DFT results

When NiIrAsO6 (space group P-31c) is calculated with r²SCAN+U, the plasma frequency is 1.15 eV, the rms Fermi velocity is 2.00 ×10⁵ m/s, the resistivity times mean free path is 81.2 ×10⁻¹⁶ Ω m², the lowest plasma frequency is 0.47 eV, the highest plasma frequency is 1.37 eV and the resistivity times mean free path along best axis is 58.6 ×10⁻¹⁶ Ω m².

We ran r²SCAN+rVV10 on monoclinic Rb$_2$Cu$_2$HfSe$_4$ (space group C2/m) and found that its nearest neighbours (Cu–Se) is 2.44 Å, its nearest neighbours (Hf–Se) is 2.69 Å and its nearest neighbours (Rb–Se) is 3.34 Å.